First-principles data

According to r²SCAN+rVV10 with HSE06 band edges, AlB2-type YSi2(10-10) on GaP(110) (remark: this method failed a lab check: a barrier's change between two metals on one substrate) has a Schottky barrier to the conduction band of 1.14 eV and a Schottky barrier to the valence band of 1.08 eV. According to DFT-r2SCAN, Bi on ZnO(0001) has a specific interfacial energy of 1.02 J/m^2. At the DFT-r2SCAN level, Ga_Si substitutional impurity at the NiSi2(111)∥Si(111) interface, type-B orientation (areal density 1.95 × 10¹⁴ cm⁻²) (remark: an idealized interface; this method failed its lab check) shows a ΔE vs. main interface site (Si site, Si interior) of 0.61 eV, an E(Si site, 6th atomic layer of Si) − E(main interface site) of 0.61 eV, a substitutional impurity energy in the third atomic plane of silicon, referenced to the principal interface site of 0.57 eV, a ΔE (substituting for Si in Si atomic layer 2, relative to the main interface site) of 0.56 eV, a substitutional impurity energy in the first atomic plane of silicon, referenced to the principal interfacial site of 0.47 eV and a ΔE vs. main interface site (Si site, NiSi2 atomic layer 1) of 0.03 eV. According to r²SCAN+rVV10, the interface between CuZn(110) and HfO2(111) (baddeleyite type) (remark: this method failed a lab check: a work of adhesion's change between two substrates) has an ideal work of separation of 0.92 J/m^2, an interfacial work of adhesion (bounded above by 2γ of the metal) of 0.92 J/m^2 and a wetting angle of 115 °. At the r²SCAN+rVV10 with HSE06 band edges level, NbFeSb(110) on an AgCoO2(10-10) substrate shows a valence-band offset (NbFeSb minus AgCoO2) of 1.04 eV and a conduction-band offset (NbFeSb minus AgCoO2) of -0.50 eV. According to r²SCAN+rVV10 with HSE06 band edges, Na(100) on AcOCl(001) (remark: this method failed a lab check: a barrier's change between two metals on one substrate) has a Schottky barrier to the conduction band of 0.43 eV and a Schottky barrier to the valence band of 5.26 eV. According to DFT-r2SCAN, an a-Si0.8P0.2O2.1 gate dielectric on GaN (remark: a learned potential made the glass) has a mass density of the insulator of 2.182 g/cc and an ε_inf (insulator) of 2.102. According to r²SCAN+rVV10, CdP2(100)/Cu3TaTe4(100) has an ideal work of separation of 0.67 J/m^2, a d_min (film–substrate) of 2.21 Å and an interfacial dipole of 0.36 eV. According to dielectric-dependent PBE0, an a-Ta0.8La0.2O1.97N0.22 gate dielectric on single-layer WSe2 (remark: a learned potential made the glass; this method failed its lab check) has a calculated band-gap energy of the gate insulator of 4.893 eV. According to r²SCAN+rVV10 with HSE06 band edges, Li2Te(111) on a TiO2(112) [I41/amd] substrate has a valence-band offset (Li2Te minus TiO2) of 3.35 eV and a conduction-band offset (Li2Te minus TiO2) of 2.68 eV. According to r²SCAN+rVV10, Ta(100)/AlInN2(010) [wurtzite (10-10)] has a d_min (film–substrate) of 2.02 Å and an interfacial dipole of 0.24 eV. According to r²SCAN with HSE06 band edges, the interface between ScAl3 and O-terminated diamond(111) (remark: this method failed its lab check) has a Schottky barrier to the conduction band of 3.68 eV and a Schottky barrier to the valence band of 1.61 eV. At the DFT-r2SCAN level, Ru_Ni substitutional defect at the interface between NiSi(010) and Si(001) (areal density 1.69 × 10¹⁴ cm⁻²) (remark: an idealized interface; this method failed its lab check) shows an interfacial segregation energy relative to bulk NiSi of -0.35 eV and a change in electron barrier height upon doping of 0.08 eV. At the r²SCAN+rVV10 with HSE06 band edges level, PbS(100) on a hexagonal BN(0001) substrate shows a valence-band offset (PbS minus BN) of 2.37 eV. According to r²SCAN+rVV10, ZrRh3(110)/Bi2Al4O9(010) (remark: this method failed a lab check: work of separation) has an ideal work of separation of 1.62 J/m^2. At the HSE06 + SOC level, Ge/Si0.34375Ge0.65625 on Si0.15625Ge0.84375(001) shows a conduction-band offset (Si0.34375Ge0.65625 minus Ge) of -0.155 eV, a valence-band offset (Ge minus Si0.34375Ge0.65625) of 0.274 eV, a calculated band gap of Ge of 0.710 eV and a calculated band gap of Si0.34375Ge0.65625 of 0.828 eV. According to r²SCAN+rVV10 with HSE06 band edges, Ag3Sn(100) on Mg2Sn(110) (remark: this method failed a lab check: a barrier's change between two metals on one substrate) has a Schottky barrier to the conduction band of -0.04 eV and a Schottky barrier to the valence band of 0.08 eV. According to HSE06 + SOC, ZnS0.4375Se0.0625Te0.5/Hg0.0625Zn0.9375Se on Hg0.0625Zn0.9375Se(001) has a conduction-band offset (Hg0.0625Zn0.9375Se minus ZnS0.4375Se0.0625Te0.5) of -0.531 eV, a valence-band offset (ZnS0.4375Se0.0625Te0.5 minus Hg0.0625Zn0.9375Se) of 0.459 eV, a calculated band gap of ZnS0.4375Se0.0625Te0.5 of 2.144 eV and a calculated band gap of Hg0.0625Zn0.9375Se of 2.072 eV. According to r²SCAN+rVV10, rhombohedral Al2O3(01-12)/NiSi(001) (remark: this method missed its lab check) has a bulk static dielectric constant of the film material along the film normal of 9.78 and a clamped-ion bulk permittivity of the film material in the film thickness direction of 3.11. At the r²SCAN+rVV10 with HSE06 band edges level, cubic C(100) on an IrP3(100) substrate shows a valence-band offset (C minus IrP3) of -1.68 eV and a conduction-band offset (C minus IrP3) of 2.93 eV. According to HSE06 + SOC, AlP0.875Sb0.125/Cd0.125Mg0.875S0.875Te0.125 on Ge(110) has a valence-band offset (AlP0.875Sb0.125 minus Cd0.125Mg0.875S0.875Te0.125) of 1.274 eV, a calculated band gap of AlP0.875Sb0.125 of 1.684 eV and a calculated band gap of Cd0.125Mg0.875S0.875Te0.125 of 3.190 eV. At the DFT-r2SCAN level, Er5Si3 on Si(001), with segregated Y shows a specific interfacial energy of 0.34 J/m^2. At the DFT-r2SCAN level, a film of crystalline CdPt on a-HfO2 (remark: a learned potential made the glass; this method failed its lab check) shows an effective work function (EWF) of 4.669 eV. At the r²SCAN+rVV10 with dielectric-dependent hybrid r²SCAN band edges level, I-42d CuGaSe2(101) on I-42d CuInS2(101), fit 2 (remark: not checked against measurements) shows a valence-band offset (CuGaSe2 minus CuInS2) of 0.19 eV and a conduction-band offset (CuGaSe2 minus CuInS2) of 0.35 eV. According to r²SCAN+rVV10, Ga2AsP(100) [zincblende (110)]/ScF3(110) has an ideal work of separation of 0.95 J/m^2, a d_min (film–substrate) of 1.99 Å and an interfacial dipole of -1.35 eV. According to HSE06 + SOC, Al0.5625Ga0.4375P/Al0.6875Ga0.3125P on GaP(001) has a conduction-band offset (Al0.6875Ga0.3125P minus Al0.5625Ga0.4375P) of -0.076 eV, a valence-band offset (Al0.5625Ga0.4375P minus Al0.6875Ga0.3125P) of 0.068 eV, a calculated band gap of Al0.5625Ga0.4375P of 2.211 eV and a calculated band gap of Al0.6875Ga0.3125P of 2.203 eV. At the r²SCAN+rVV10 level, the interface between Pt(001) and zinc blende-structured BAs(110) (remark: this method failed its lab check) shows an ideal work of separation of 3.51 J/m^2, an interfacial work of adhesion (bounded above by 2γ of the metal) of 3.51 J/m^2 and a wetting angle of 66 °. At the r²SCAN with HSE06 band edges level, the interface between ScPd2Ga and AlN(10-10) (remark: this method failed its lab check) shows a Schottky barrier to the conduction band of 2.02 eV and a Schottky barrier to the valence band of 3.59 eV. At the r²SCAN+rVV10 with HSE06 band edges level, HfH2(101) on CaMg2As2(0001) (remark: this method failed a lab check: a barrier's change between two metals on one substrate) shows a Schottky barrier to the conduction band of 0.51 eV and a Schottky barrier to the valence band of 1.33 eV. At the r²SCAN+rVV10 with HSE06 band edges level, the interface between Au(001) and orthorhombic perovskite-structured CaTiO3(001) shows a Schottky barrier to the conduction band of 0.91 eV. At the r²SCAN+rVV10 level, Pd2B(010)/PtO2(110) (remark: this method failed a lab check: work of separation) shows an ideal work of separation of 2.62 J/m^2. According to r²SCAN+rVV10, VIr3(111)/rhombohedral Al2O3(01-12) (remark: this method failed a lab check: work of separation) has an ideal work of separation of 2.01 J/m^2.